First-principles data

We ran r2SCAN on a neutral Cu-on-Al antisite (site 5 of 5) in Ag2Cu5Al5 [P3m1] (48-atom cell) and found that its DOS within ~0.4 eV of EF is 0.300 states/eV per atom.

When a neutral Ag vacancy (12-fold site) in Sc₃Ag₄Ge₂ [P31m] (supercell of 27 atoms) is calculated with r2SCAN+SOC, the DOS within ~0.4 eV of EF is 0.496 states/eV per atom.